When CdSbSe₃ (R3̄, no. 148) is calculated with MACE-MPA-0+D3(BJ) (machine-learned potential), the energy of formation is -0.22 eV per atom.

When AlCdPSe (R3m, no. 160) is calculated with PBEsol, the bulk modulus is 68 GPa.

We ran SCAN on Mg₆S₂Te₃Se (P1, no. 1) and found that its calculated band gap is 2.82 eV.

We ran r2SCAN+D3(BJ) on LuHBr (R3̄m, no. 166) (on the lattice of LuHCl) (remark: without LO-TO splitting) and found that its top optical phonon is 1220 cm⁻¹.

When GaSn3C3N (Pm) is calculated with HSE06, the volume is 14.8 Å³ per atom.

When Al₂PSb (P4̄m2, no. 115) (-1% biaxial strain in the (110) plane) is calculated with PBEsol, the energy relative to the unstrained cell is 1.610 meV/atom and the mean in-plane stress, positive in tension is -1.038 GPa.

When In₆Rh (P4/mmm, no. 123) is calculated with BEEF-vdW, the energy of formation is -0.09 eV per atom.

We ran HSE06 on AuBa₂Sb (Amm2, no. 38) and found that its calculated band gap is 0.00 eV.

When PbZn3Se2Te2 (Cm) is calculated with LDA, the mean electron mass is 0.16 electron masses.

When In2TlAl2Sb5 (Imm2) is calculated with PBEsol, the volume is 32.7 Å³ per atom.

We ran HSE06 on Ge₂BiNbO₆ (R3, no. 146) and found that its calculated smallest direct gap is 3.085 eV.

We ran r²SCAN on Ga₂ScLa (Cmmm, no. 65) and found that its volume is 22.4 Å³ per atom.